Computed values

| Formula | Symmetry | Case | Functional | Remark | Result |
|---|---|---|---|---|---|
| Sc6MoAs2 | P-62m | (10-10) surface, 12.6 Å film | DFT-PBEsol | - | density of states within about 0.2 eV of the Fermi level 0.888 states/eV per atom |
| (100) NiCeSb2 surface | No. 129 | 13.0 Å thick film | DFT-PBEsol | - | density of states within about 0.2 eV of the Fermi level 1.741 states/eV per atom |
| Ag8Ge | No. 139 | - | DFT (LDA) | - | density of states within about 0.2 eV of the Fermi level 0.249 states/eV per atom |
| (010) InRh3Mg2 surface | No. 65 | 13.2 Å thick film | DFT-PBEsol | - | density of states within about 0.2 eV of the Fermi level 0.548 states/eV per atom |
| (110) Al3AgY4 surface | No. 123 | 7.5 Å thick film | EV93 | - | density of states within about 0.2 eV of the Fermi level 1.037 states/eV per atom |
| (001) Ir2La5 surface | No. 15 | 7.3 Å thick film | optB88-vdW | - | density of states within about 0.2 eV of the Fermi level 1.077 states/eV per atom |
| ZrHf3C2N2 | No. 160 | - | vdW-DF-cx | - | density of states within about 0.2 eV of the Fermi level 0.232 states/eV per atom |
| (10-10) InCuLu surface | No. 189 | 18.9 Å thick film | DFT-PBEsol | - | density of states within about 0.2 eV of the Fermi level 0.554 states/eV per atom |
| Ir4Rh5Ni | P4/mmm | - | DFT-HSE06 | - | density of states within about 0.2 eV of the Fermi level 0.763 states/eV per atom; spin polarisation near the Fermi level -4.65 %; largest spin moment on one atom 1.197 μB |
| NiPtSi | No. 129 | - | r²SCAN+rVV10 | - | density of states within about 0.2 eV of the Fermi level 0.107 states/eV per atom |
| Al3CuRu2 | - | slab cut parallel to the (010) plane, parent-cubic {110} orientation, with a thickness of about 12 Å | DFT-r2SCAN | - | density of states within about 0.2 eV of the Fermi level 0.336 states/eV per atom |
| (101) GaCu2La2 surface | No. 127 | 5.2 Å thick film | WC | doubtful | density of states within about 0.2 eV of the Fermi level 0.802 states/eV per atom |
| Al2NiPt | - | slab cut parallel to the (110) plane, roughly 8 angstroms thick | HSEsol | doubtful | density of states within about 0.2 eV of the Fermi level 0.306 states/eV per atom |
| (10-10) Au6SrGe surface | No. 166 | 9.9 Å thick film | DFT-PBEsol | - | density of states within about 0.2 eV of the Fermi level 0.335 states/eV per atom |
| (110) InAg2Y3 surface | No. 123 | 7.6 Å thick film | DFT-r2SCAN | - | density of states within about 0.2 eV of the Fermi level 1.010 states/eV per atom |
| (100) Rh2LaP2 surface | No. 129 | 12.5 Å thick film | vdW-DF3-opt2 | - | density of states within about 0.2 eV of the Fermi level 0.393 states/eV per atom |